Computed values

compound  functional  remark  activation barrier from the adsorbed reactant [eV]
SiFI2(ads) → SiFI(ads) + I(ads) on NiSi(111) with mixed Ni/Si termination  r2SCAN+rVV10//rev-vdW-DF2  the same calculation in rev-vdW-DF2 missed its lab check  0.08